DFT results

| Crystal | Space group | System | Functional | Remark | Surface energy [J/m²] |
|---|---|---|---|---|---|
| monoclinic Na4HgSe3(010) | Cc | - | r²SCAN+rVV10 | - | 0.39 |
| La3Ni6Ga2 | Im-3m | (310) surface, no spin | r²SCAN | - | 1.07 |
| cubic LiMgCuAl(110) | F-43m | - | r²SCAN | - | 0.91 |
| tetragonal Nb5Te4(110) | I4/m | - | r²SCAN | - | 0.36 |
| tetragonal Hf5FeSb2(310) | I4/mcm | - | r²SCAN | - | 1.44 |
| Tl2BiTe3 | Immm | (105) surface | RPBE | - | 0.05 |
| triclinic PbZn15Si8O32(121) | P1 | - | r²SCAN | - | 0.69 |
| V2Mo13 | P-1 | (10-1) surface | r²SCAN | - | 3.20 |
| monoclinic Cs2Mg3SnP4(100) | Cm | - | r²SCAN+rVV10 | may be polar | 0.48 |
| antiperovskite Fe3RhN(310) | - | - | r²SCAN | - | 1.98 |
| tetragonal Zr2CoCuSn2(112) | I-42d | spin-unpolarized | r²SCAN | - | 1.78 |
| tetragonal Ti6Co7Ga16(110) | I4/mmm | - | r²SCAN | - | 1.55 |